Compound, Symmetry, Case, Method, Result
tetragonal CdH2La2, "I4/mmm, tetragonal", "wavelength: 633, thickness: 10", r2SCAN, b* component in CIE L*a*b* color space 16; CIELAB chroma C*ab 17; solar-weighted absorptance of a planar surface 51 %; daylight transmission through a film of thickness 10 nm 32 %; energy width of the hyperbolic regime 0.00 eV
Sc2Zr3S7, C2/m, "wavelength: 633, thickness: 200", PBEsol, "b* component in CIE L*a*b* color space 0.00; CIELAB chroma C*ab 8; solar-weighted absorptance of a planar surface 56 %; T_vis (daylight, 200 nm thick film) 0.0 %; energy width of the hyperbolic regime 0.67 eV; absolute reflectance anisotropy between polarizations at 633 nm 24 points"
monoclinic Cu4K3Se4, "C2/m, monoclinic", "wavelength: 633, thickness: 10", r2SCAN, "b* component in CIE L*a*b* color space 2; CIELAB chroma C*ab 3; solar-weighted absorptance of a planar surface 74 %; T_vis (daylight, 10 nm thick film) 75 %; energy width of the hyperbolic regime 1.17 eV; absolute reflectance anisotropy between polarizations at 633 nm 14 points"
tetragonal CaIr2Si2, "I4/mmm, tetragonal", "wavelength: 800, thickness: 10", PBEsol, "b* component in CIE L*a*b* color space 12; CIELAB chroma C*ab 13; solar-weighted absorptance of a planar surface 48 %; T_vis (daylight, 10 nm thick film) 29 %; energy width of the hyperbolic regime 0.00 eV; absolute reflectance anisotropy between polarizations at 800 nm 19 points"